Simulation summary

amorphous InGaZnO_x (In/Ga/Zn molar ratio 4/1/1), O atom (bonded to 1 In, 1 Ga and 1 Zn; 3.51 Å from the defect) at interstitial H (charge -1; as a hydroxyl; nearest metals Ga at 2.4 Å, In at 2.7 Å, In at 2.7 Å, In at 2.9 Å and In at 3.1 Å) | HSE06 on r2SCAN geometries (remark: such values missed their lab check; a learned potential made the glass; metals trap two of the electrons, and in HSE06 such forms are almost never as stable as charge +1; includes a lasting rearrangement of the glass) | quadrupole coupling C_Q of ¹⁷O 3.48 MHz